| Formula | Space group | System | Theory | Remark | Result |
|---|---|---|---|---|---|
| low-cristobalite SiO2(101) (single-silanol coverage: 4.9 nm⁻²) | - | band of the O-H stretch of weakly hydrogen-bonded OH bonded to Hf and Si (one mode per cell) at the reacting site after the step O-HfCl3* + H2S → O-HfCl2(SH)* + HCl (earlier: HfCl4 binds at O-H and loses Cl as HCl), computational cell 1.6 nm² in area | r2SCAN+rVV10 | such values missed their lab check in r2SCAN+rVV10; the product may have lower forms | ω_harm 3594 cm^-1; harmonic wavenumber with deuterium substituted for hydrogen 2617 cm^-1 |
| gallium nitride | - | nearest-neighbor N_i–H_i pair, charge 0, C1 symmetry, local vibrational mode: the 8th highest of 8, in a phonon gap | r²SCAN | its lab check passed, but had no case like this | harmonic vibrational wavenumber 420 cm^-1; ω_harm (defect H → D) 412 cm^-1; harmonic wavenumber after ¹⁴N → ¹⁵N isotopic substitution at the defect N atom 418 cm^-1; harmonic vibrational frequency with one ¹⁴N atom 1.02 Å from the defect's H replaced by ¹⁵N 412 cm^-1 |
| monoclinic hafnium oxide | P21/c | nearest-neighbor Si_Hf–C_O pair, charge +4, at a 3-fold site of O, C1 symmetry, local vibrational mode: the highest of 3, mainly a stretch of O-C | PBEsol at r2SCAN's lattice | its lab check passed, but had no case like this | harmonic vibrational wavenumber 1495 cm^-1 |
| H–Si(110) (one Si–H bond per surface Si) | - | band of the antisymmetric Hf-Cl stretch of Cl bonded to Hf (2 modes per cell) at the reacting site after the step Si-H* + HfCl4 → Si-HfCl3* + HCl, computational cell 1.3 nm² in area | r2SCAN+rVV10 | the product may have lower forms | harmonic freq. (intensity-weighted avg.) 394 cm^-1 |
| beta-silicon nitride | - | nearest-neighbor C_Si–C_N pair, charge 0, Cs symmetry, local vibrational mode: the highest of 3, in a phonon gap | HSE06 at r2SCAN's lattice | its lab check passed, but had no case like this; may lie within the host's longitudinal optical band | harmonic vibrational wavenumber 815 cm^-1 |
| gaseous P(O)H2⁺ | - | singlet, cation of: dihydridooxophosphorus | ωB97X-D3(BJ) | - | harmonic frequency 1 of 6 (lowest to highest) 748 cm^-1; harmonic frequency 2 of 6 (lowest to highest) 792 cm^-1; harmonic frequency 3 of 6 (lowest to highest) 1126 cm^-1; harmonic frequency 4 of 6 (lowest to highest) 1405 cm^-1; harmonic frequency 5 of 6 (lowest to highest) 2464 cm^-1; harmonic frequency 6 of 6 (lowest to highest) 2529 cm^-1 |
| OH-terminated α-Al2O3(0001) with 15.3 bridging OH nm⁻² | - | band of the Al-O stretch of OH bonded to two Al (mixed with the motion of the slab's own bonds; 2 modes per cell) at the reacting site after the step O-H* + O-HfCl3* → (O)2HfCl2* + HCl (earlier: HfCl4 binds at O-H and loses Cl as HCl), computational cell 1.4 nm² in area | r2SCAN+rVV10 | such values missed their lab check in r2SCAN+rVV10; the product may have lower forms; less sure, as it couples to atoms that were held | harmonic freq. (intensity-weighted avg.) 670 cm^-1 |
| 4H-SiC | P63mc | Cl on C's site next to interstitial H, 4H polytype, charge 0, Cs symmetry, local vibrational mode: the 3rd highest of 3, a bend or wag of H across its bond to Si | PBEsol at r2SCAN's lattice | - | harmonic vibrational wavenumber 1376 cm^-1 |